HSE06 on r2SCAN+rVV10 geometries predicts that α-PbO2-type TiO2 with 3 Sb for Ti and 1 Li for Ti in 16 formula units (lowest arrangement found, stress-free) (remark: the same calculation in r2SCAN+rVV10 missed its lab check; the rutile cell can't hold a distortion that may lower it; these methods wrongly put other TiO2 phases below rutile; the α-PbO2-type cell's phonons weren't tested) has an E_rel (rutile reference) of 18.8 meV per formula unit.
LDA gives TiO2 (α-PbO2 prototype, 12 f.u.) with 4 Zn-for-Ti and 8 Ta-for-Ti substitutions (lowest-energy config. found, stress σ = 0) (remark: the same calculation in r2SCAN+rVV10 missed its lab check; these methods wrongly put other TiO2 phases below rutile; the α-PbO2-type cell's phonons weren't tested) an E_rel (rutile reference) of 19.1 meV per formula unit.
HSE06 on r2SCAN+rVV10 geometries predicts that α-PbO2-type TiO2 with 4 Sb for Ti and 1 Ti vacancy in 12 formula units (lowest-energy config. found, stress σ = 0) (remark: the same calculation in r2SCAN+rVV10 missed its lab check; the rutile cell can't hold a distortion that may lower it; these methods wrongly put other TiO2 phases below rutile; the α-PbO2-type cell's phonons weren't tested) has an E_rel (rutile reference) of -11.2 meV per formula unit.
r2SCAN+rVV10 gives P-doped anatase TiO2 (4 P on Ti sites and 1 Ti vacancy per 12 formula units) (lowest-energy config. found, stress σ = 0) (remark: this method missed its lab check; the rutile cell is partly reconstructed; the anatase cell is partly reconstructed; these methods wrongly put other TiO2 phases below rutile) an E_rel (rutile reference) of 92.8 meV per formula unit.
PBEsol gives α-PbO2-type TiO2 with 1 Lu for Ti and 1 F for O in 16 formula units (lowest arrangement found, stress-free) (remark: the same calculation in r2SCAN+rVV10 missed its lab check; the rutile cell can't hold a distortion that may lower it; these methods wrongly put other TiO2 phases below rutile; the α-PbO2-type cell's phonons weren't tested) an E_rel (rutile reference) of -25.5 meV per formula unit.